ZnNiSi2O6 (C2/c), (110) surface | r2SCAN+U | surface energy σ 1.05 J/m²
ErCrTeO6 (P-31c), (10-13) surface | r2SCAN+U (remark: may be polar) | surface energy σ 1.40 J/m²